Simulation summary

At the DFT-r2SCAN level, Au at the bcc Mo Σ19 (116)[1-10] symmetric tilt boundary (Mo substitutional site, 1.6 Å off the boundary plane, 1 solute/0.61 nm²) (remark: this method missed its lab check) shows an energy change on moving the solute from a substitutional site in bulk Mo to the segregation site of -1.36 eV.
According to rev-vdW-DF2, interfacial Co in the Mo(110)/two-layer graphene coincidence supercell (a single solute atom per 1.12 nm², 16:22 in-plane cell ratio, misoriented by 6.2°, graphene strained -0.1%/-2.6%) (remark: not checked against measurements; an idealized interface, with no sites tried inside the graphene) has a segregation energy at the preferred site with respect to the substitutional position in bulk Mo (negative = exothermic) of -0.68 eV.
According to DFT-r2SCAN, the Mo(110)/BCC Ta(110) coincidence interface doped with Ag (most compressed Mo site substituted, 0.63 nm² of interface per solute atom, supercell of 9:8 surface unit cells, rotated 19.5°, strain on Ta 1.1% and 1.1%) (remark: not checked against measurements; an idealized interface, with no sites tried inside the Ta; an atom of the conductor has entered the other material) has an energy change on moving the solute from a substitutional site in bulk Mo to the segregation site of 0.25 eV.
According to DFT-r2SCAN, Au at the coincidence interface of Mo(001) with TiN(001) (substituting for Mo 1.8 Å from the interface plane, one solute atom per 0.79 nm², matched at 8:9 surface cells, rotated by 45°, TiN strained by -0.7% and -0.7%) (remark: not checked against measurements; an idealized interface, with no sites tried inside the TiN) has an energy change on moving the solute from a substitutional site in bulk Mo to the segregation site of -2.73 eV.